DFT results

r2SCAN meta-GGA predicts that Sm2MgS4 (#227) (remark: 4f moments left out) has a magnetization M of 0.0 Bohr magnetons per atom.
r2SCAN meta-GGA gives the (101) surface of YCoRu (#74) an E_vac − E_F of 3.0 eV.
r2SCAN meta-GGA predicts that ZrCoSi (#129) (remark: the magnetic order is undecided) has a max. atomic moment of 0.44 μB, a magnetisation μ_0M of 0.00 T, a magnitude of the spin polarization at the Fermi level of 0.00 % and an energy gain of the FM state over the most stable alternative spin configuration of -0.9 meV per magnetic atom.
r2SCAN+rVV10 predicts that Ba5Ti4Ge(BO3)10 (#148) has an E_form of -3.0 eV/atom.